Formula & Space group & System & Theory & Remark & Result \\
\hline
4H-SiC & P63mc, No. 186 & Si-site Os, 4H polytype, charge 0, on the Si site with 4 C at 1.89 to 1.90 Å, atom: C with 3 Si at 1.88 Å and 1 Os at 1.99 Å, 2.0 Å from the defect & r2SCAN & - & ground-state q_Bader(C) -2.22 e; defect-induced change in the Bader charge on carbon 0.51 e \\
amorphous InGaZnO4 with 6.9 OH per nm² & - & C atom (in C2H7NSi; bonded to 3 H and N; one of 2 alike) of the adsorbed product of the step O-H* + O-SiH(NMe2)2* → (O)2SiH(NMe2)* + HNMe2 (earlier: SiH(NMe2)3 binds at O-H and loses NMe2 as HNMe2), coverage 0.86 per nm² & r²SCAN on r²SCAN+rVV10 geometries & one small patch, and a learned potential made the glass; the surface is metastable, as it has a lower form; the product may have lower forms & Bader atomic charge q(C) in the electronic ground state 0.33 e; Q_Bader of C (final state, incl. core-hole charge) -0.76 e; extra electrons in the adsorbate's Bader volumes with the core hole relative to the ground state (overestimate of charge transfer) 0.12; range of initial-state C 1s core-level shifts among like atoms (max − min) 0.13 eV \\
pristine Si0.5Ge0.5(100) with buckled dimers in a p(2×2) arrangement & - & C atom (in C8H13Pt; bonded to 3 C) of reacted Pt(MeCp)Me3 (split into C8H13Pt (on Ge and Si) and CH3 (on Si)), coverage 0.82 per nm² & r²SCAN on r²SCAN+rVV10 geometries & one random arrangement of the alloy; other products may be lower; less sure, as electrons probably drifted into a level that the hole pulls down & Q_Bader of C (final state, incl. core-hole charge) -1.18 e; extra electrons in the adsorbate's Bader volumes with the core hole relative to the ground state (overestimate of charge transfer) 0.43 \\
bare m-HfO2(001) surface & - & C atom (bonded to H, 2 C and Hf; one of 5 alike) of intact adsorbed HfCp(NMe2)3, coverage 0.95 per nm² & r²SCAN on r²SCAN+rVV10 geometries & the surface is metastable, as it has a lower form; partly dissociated, with a bond stretched by over 18%; a bond of the surface opens & Bader atomic charge q(C) in the electronic ground state -0.17 e; Q_Bader of C (final state, incl. core-hole charge) -1.29 e; extra electrons in the adsorbate's Bader volumes with the core hole relative to the ground state (overestimate of charge transfer) 0.16; range of initial-state C 1s core-level shifts among like atoms (max − min) 0.11 eV \\